{"formula": "wurtzite gallium nitride", "case": "interstitial N, charge +1, spin 1, about Cs symmetry, nucleus: Ga with 4 N at 1.92 to 1.95 Å, 4.58 Å from the atom with the most spin, mean of 2 alike", "xc": "PBEsol on HSE06 geometries", "remark": "the isotropic part lacks core polarization", "gallium-69 contact hyperfine constant [MHz]": 10.2, "b(⁶⁹Ga) (axial hf term, A∥ = a + 2b) [MHz]": 1.16}
{"formula": "a Si vacancy near the interface of HfO2/SiO2 on Si0.75Ge0.25(001) strained to Si", "case": "1.7 Å into the Si0.75Ge0.25 from interface 1, the upper (001) face of Si0.75Ge0.25 against SiO2, at a site bonded to 1 Ge + 3 Si", "xc": "HISS", "remark": "one site in one model; one charge is only metastable; a nearby site is lower; a lower state of another sort isn't counted; includes a wider rearrangement of the stack; not converged with the cell's size; the same calculation in HSE06 missed its lab check", "defect transition level (-1/-2) above E_V of Si0.75Ge0.25 [eV]": 1.22}
{"formula": "wurtzite-phase AlN", "case": "(0001)-oriented film at +3% epitaxial strain, biaxial, uniform switching through the hexagonal layered (h-BN-type) phase", "xc": "r2SCAN", "remark": "not checked against measurements", "ferroelectric switching barrier [meV per formula unit]": 221.2}
{"formula": "the reaction Mo(NH)Br4* → Mo(NH)Br3* + Br* on Mo/N-terminated β-Mo2N(001)", "xc": "harmonic transition-state theory on rev-vdW-DF2", "remark": "this method missed its lab check on barriers; the program warned about an electronic state", "log10 of the backward rate constant in site⁻¹ s⁻¹ at 300 °C and unit coverages": 1.5}
{"formula": "polar Pca2_1 Hf0.5Zr0.5O2(001) slab between the Ti faces of two TiN(111) electrodes shorted together", "case": "8 cation planes thick, ordered alloy, rock-salt TiN strained to fit the film, abrupt single-domain model, polarization counted from cubic fluorite, with 1/2 O added for each outermost cation at its top interface, at the bottom electrode", "xc": "LDA on r2SCAN+rVV10 geometries", "remark": "the same calculation in r2SCAN+rVV10 missed its lab check; includes any change in the interface's bonding", "electron barrier with polarization pointing away from the electrode minus that with it pointing toward the electrode [eV]": 0.28}
{"formula": "gaseous GaH3(thf)", "case": "name: trihydrido(tetrahydrofuran)gallium", "xc": "CCSD(T)//ωB97X-D3(BJ)", "remark": "not checked against measurements; the ion is at best metastable", "VDE (anion optimizes to a loose complex of fragments) [eV]": 1.18}
{"formula": "polar orthorhombic (space group No. 29, Pca2_1) Hf0.5Zr0.5O2 containing W on 6.25% of cation sites and compensating cation-site vacancies on 3.12% of cation sites", "case": "fully relaxed, one Zr15Hf14W2O64 special quasirandom structure (SQS), single-domain, x_1 along the long axis and x_3 along P, with P referenced to fluorite", "xc": "HSE06", "remark": "not checked against measurements", "piezoelectric tensor component d33 [pm/V]": -3.0, "piezoelectric tensor component d31 [pm/V]": -11.9, "piezoelectric tensor component d32 [pm/V]": -3.2, "piezoelectric tensor component d15 [pm/V]": -7.2, "piezoelectric tensor component d24 [pm/V]": 3.5, "effective d33,f of a film clamped by its substrate, along c [pm/V]": -5.95}
{"formula": "PSG with a 1:8 P:Si atomic ratio (modeled as Si32P4O74)", "case": "one H2 molecule, in the ring of 9 Si, 2 P and 11 O forming one cell's limiting constriction, whose centre lies 1.42 Å from the nearest atom of the undistorted network, shortest contact 1.98 Å for H···O", "xc": "r2SCAN+rVV10", "remark": "not checked against measurements; the glass is a bond-switching model", "activation energy for permeation, from the gas phase to the top of the easiest path through the glass [eV]": 0.50, "migration energy E_m (deepest site to the peak of the lowest-barrier path across the glass) [eV]": 0.63, "ZPE-corrected minus uncorrected permeation barrier [eV]": 0.11}
{"formula": "Ga dangling bond (backed by three N) with added O near the interface of SiO2 on the polar faces of GaN", "case": "interface 1 (SiO2 on Ga-polar GaN(0001)), 0.6 Å into the GaN", "xc": "r2SCAN", "remark": "one site in one model; the site was built around H, so may be tight; a lower structure may be missing; the passivant also bonds to other atoms; not checked against measurements", "final-minus-initial energy of the passivation reaction, exchanging atoms with molecular O2, at E_F = E_v + E_g/2 of GaN [eV]": -1.26, "passivation reaction energy (negative if exothermic) from H2O, releasing H2 (Fermi level at mid-gap of GaN) [eV]": 1.22}
{"formula": "wurtzite GaN with Y on 8.33% of the cation sites", "case": "(0001) film at +2% biaxial strain, one quasi-random Ga44Y4N48 cell", "xc": "LDA", "remark": "not checked against measurements", "ε_⊥^S (static, E ⊥ c)": 10.93, "clamped static relative permittivity along the c axis": 12.34}
{"formula": "gaseous TeH(NEtMe)", "case": "name: (ethylmethylamido)hydridotellurium", "xc": "r2SCAN-D4//ωB97X-D3(BJ)", "remark": "not checked against measurements; the ion is at best metastable", "adiabatic ionization potential [eV]": 7.15}
{"formula": "atomic Cl adsorbed on bare Ru(0001)", "case": "coverage 0.99 per nm²", "xc": "rev-vdW-DF2", "remark": "the same calculation in r2SCAN+rVV10 missed its lab check", "binding energy to the surface (negative if bound) [eV]": -4.03, "E(adsorbate/surface) − E(surface) − ½E(Cl2) [eV]": -2.61}